DFT results

orthorhombic Zn$_{2}$Cl$_{3}$Br (space group Pmm2), zinc-site aluminum (AlZn) (next to 2 Br and 2 Cl), site fraction 1/8 / vdW-DF-cx / substitutional energy 1.3 eV
trigonal AgZnIn (space group P3m1), neutral silver vacancy (VAg), 27-site supercell, all Δμ = 0 relative to the elemental phases / HSE06 (remark: doubtful: it includes the strain energy of another functional's geometry) / E$_{f}$ 0.6 eV
Ti5NbRu6 (space group Immm), (001) surface, 6.5 Å film / HSE06 / DOS near E$_{F}$ (about ±0.2 eV) 0.546 states/eV per atom
(001) orthorhombic Ti$_{3}$Cr$_{2}$N$_{5}$ surface (space group Immm), 21.9 Å slab / r²SCAN / net magnetization 0.5 μ_B/atom
(100) monoclinic RuCo$_{2}$Ni$_{2}$ surface (space group C2/m), 7.2 Å slab / GGA-PBEsol / DOS near E$_{F}$ (about ±0.2 eV) 1.645 states/eV per atom / spin polarization near the Fermi level -37.22 % / maximum local spin moment 1.610 μ_B
orthorhombic NbW$_{3}$Se$_{8}$ (space group Imm2), tungsten-site antimony (SbW) (site 1 of 2), site fraction 1/6 / HSE06 (remark: doubtful: it includes the strain energy of another functional's geometry) / substitutional energy 3.7 eV
trigonal Ba$_{5}$V$_{5}$O$_{14}$ (space group P$\bar{3}$m1), vanadium-site zirconium ($\mathrm{Zr_{V}}$) (site 2 of 3), site fraction 1/5 / r²SCAN (remark: doubtful) / DOS near E$_{F}$ (about ±0.4 eV) 0.292 states/eV per atom / spin polarization near the Fermi level 20.21 % / net spin magnetic moment per cell 3.069 μ_B / maximum local spin moment 1.831 μ_B
Fe6ZrGe4 (space group R-3m), (0001) surface, 19.7 Å film / GGA-PBEsol (remark: not the ground state) / DOS near E$_{F}$ (about ±0.2 eV) 0.988 states/eV per atom / spin polarization near the Fermi level -27.52 % / maximum local spin moment 2.075 μ_B
rhombohedral TiSTe (space group R$\bar{3}$m), freestanding sheet, 3L / r²SCAN+D3(BJ) / cleaving energy 0.4 J/m^2
orthorhombic La$_{2}$Pd$_{2}$ZnSn (space group Pmc2$_{1}$) / PET-MAD-S 1.6 (machine-learned potential) / E$_{form}$ -0.8 eV/atom
NiCu2Sn4 (space group C2/m), (010) surface, 10.3 Å film / BEEF-vdW / work function φ 4.5 eV
rhombohedral Ca$_{3}$RuO$_{6}$ (space group R$\bar{3}$), oxygen-site fluorine (FO) (site 2 of 2), site fraction 1/24 / GGA-PBEsol / net spin magnetic moment per cell 9 μ_B / maximum local spin moment 1.282 μ_B
LaRh2GaGe (space group I4mm), In substituting for Ga, 1 in 5 / r²SCAN / DOS near E$_{F}$ (about ±0.4 eV) 0.482 states/eV per atom
monoclinic ZrSn$_{3}$S$_{4}$Se$_{4}$ (space group C2/m), sulfur-site iodine (IS) (next to 2 Sn and 1 Zr), site fraction 1/8 / r²SCAN / substitutional energy 0.1 eV
SiO2 (space group C2/m), Br substituting for O (site 4 of 8), 1 in 24 / HSE06 / theoretical widest band gap in the vicinity of the Fermi level 2.332 eV / theoretical electronic gap between occupied and empty levels 2.165 eV / net spin magnetic moment per cell 1 μ_B / maximum local spin moment 0.273 μ_B; vs experimental value: undoped SiO2 (quartz, P3121): band gap 9.0 eV (approximate)
(010) monoclinic PbCdSn$_{2}$Te$_{4}$ surface (space group C2/m), 11.1 Å slab / rev-vdW-DF2 / IP 4.4 eV
tetragonal VWSn (space group I4/mmm) / PET-OMat-S (machine-learned potential) / shear modulus (VRH average) 57.32 GPa / Young's modulus (Voigt–Reuss–Hill average) 149.8 GPa / stiffness matrix element C11 223.5 GPa / stiffness matrix element C12 89.10 GPa / stiffness matrix element C13 92.56 GPa / stiffness matrix element C33 175.1 GPa
Cs2AgAuCl2F4 (space group Fmmm) / SevenNet-l3i5+D3(BJ) (machine-learned potential) / E$_{form}$ -1.6 eV/atom
(010) monoclinic La$_{2}$Mn$_{2}$CGe$_{2}$ surface (space group C2/m), 6.1 Å slab / r²SCAN (remark: doubtful) / surface energy 1.1 J/m^2
Pd$_{8}$Al, (001) slab, t ≈ 8 Å, outermost Al atoms replaced with Si / GGA-PBEsol / ⟨d$_{NN}$⟩ 2.552 Å / height difference Δz between the highest and lowest atoms 5.849 Å / nearest-neighbour distance from a substitution site to the rest of the slab 2.441 Å
trigonal Y$_{3}$Ir$_{2}$NiAl$_{3}$ (space group P31m), neutral yttrium vacancy (VY), 27-site supercell, all Δμ = 0 relative to the elemental phases / MS-B86bl (remark: doubtful: it includes the strain energy of another functional's geometry) / E$_{f}$ 3.9 eV
rhombohedral Cu$_{3}$VSSe$_{3}$ (space group R3m) / TASK (remark: doubtful) / conduction-band effective mass 1.97 m_e
cinnabar-type HgSe / rVV10 / theoretical widest band gap in the vicinity of the Fermi level 0.604 eV / theoretical electronic gap between occupied and empty levels 0.604 eV; vs experimental value: HgSe (F-43m): band gap 0.0 eV (zero-gap material)
tetragonal SrCaRu$_{2}$Ge$_{2}$ (space group P4mm), neutral calcium vacancy (VCa), 24-site supercell, all Δμ = 0 relative to the elemental phases / r²SCAN / E$_{f}$ 2.4 eV
monoclinic Y$_{2}$Sc$_{4}$P$_{2}$As$_{3}$Sb (space group Cm) / r²SCAN+SOC / DOS near E$_{F}$ (about ±0.4 eV) 0.119 states/eV per atom
orthorhombic Cd$_{3}$ZnS$_{2}$Se$_{2}$ (space group Cmm2), neutral cadmium antisite on the zinc site (CdZn), 32-site supercell, all Δμ = 0 relative to the elemental phases / GGA-PBEsol / E$_{f}$ 0.2 eV
rhombohedral AuCu$_{2}$Sn$_{4}$ (space group R$\bar{3}$m) / HSEsol / DOS near E$_{F}$ (about ±0.2 eV) 0.338 states/eV per atom
AlB2 (space group P6/mmm), (11-20) surface, 9.0 Å film / LDA (VWN) / DOS near E$_{F}$ (about ±0.2 eV) 0.206 states/eV per atom
(100) tetragonal In$_{4}$SbSe$_{3}$ surface (space group I4/mmm), 14.7 Å slab / GGA-PBEsol / surface energy 0.3 J/m^2
MgLaNO (space group Pca21), (100) surface, 5.7 Å film / GGA-PBEsol / surface energy 0.7 J/m^2
orthorhombic K$_{2}$PdS$_{2}$ (space group Cmc2$_{1}$), neutral sulfur vacancy (VS) (site 1 of 2), 30-atom host supercell / HSE06 / theoretical widest band gap in the vicinity of the Fermi level 1.174 eV / theoretical electronic gap between occupied and empty levels 1.174 eV
tetragonal Pt$_{9}$Pd$_{2}$Au (space group P4/mmm), neutral platinum vacancy (VPt) (site 2 of 4), 24-atom host supercell / r²SCAN / average displacement of first-nearest-neighbor atoms away from the defect site -0.043 Å / greatest distance moved by any host atom 0.110 Å